Si<sub>0.5</sub>Ge<sub>0.5</sub>(100)-2×1 with 1 ML of Cl (one on every dimer atom), Si atom (in SiH3; bonded to 3 H, and to Ge of the surface) of reacted Si2H6 (split into ClH3Si (with Cl from the slab, with no bond to the surface) and SiH3 (on Ge)), θ = 0.82 nm⁻² by r2SCAN+rVV10 (remark: one random arrangement of the alloy; other products may be lower) → bond length Si-H 1.48 Å, bond length Si-Ge (to the surface) 2.39 Å, height above the adsorbate-free surface's top heavy atom 0.4 Å
OH-terminated m-ZrO<sub>2</sub>(-111) (4.5 bridging OH nm⁻²), Si atom (bonded to H and 3 C) of intact adsorbed SiHMe3, θ = 0.75 nm⁻² by r2SCAN+rVV10 → bond length Si-H 1.50 Å, shortest bond length Si-C 1.86 Å, longest bond length Si-C 1.87 Å, height above the adsorbate-free surface's top heavy atom 1.9 Å
pristine Pt(111), Si atom (in SiH2; bonded to 2 H, and to 2 Pt of the surface) of the adsorbed product of the step SiH2Cl* → SiH2* + Cl* (earlier: SiH2Cl2 dissociates at its bond to Cl), θ = 0.94 nm⁻² by r2SCAN+rVV10 (remark: the program warned about the relaxation's electronic state; the product may have lower forms) → bond length Si-H 1.49 Å, shortest bond length Si-Pt (to the surface) 2.30 Å, longest bond length Si-Pt (to the surface) 2.31 Å, height above the adsorbate-free surface's top heavy atom 2.0 Å
OH- and H-passivated Si(100)-2×1 (one of each per dimer, OH lining one side of the row and H the other), surface Si atom (bonded to H and 2 Si, and to C of the adsorbate; 1.4 Å below the adsorbate-free surface's top heavy atom) beside reacted C2H2 (inserted into a surface Si-Si bond), θ = 0.85 nm⁻² by r2SCAN+rVV10 (remark: the surface is metastable, as it has a lower form; other products may be lower) → bond length Si-H 1.49 Å, bond length Si-Si 2.35 Å, bond length Si-C (to the adsorbate) 1.87 Å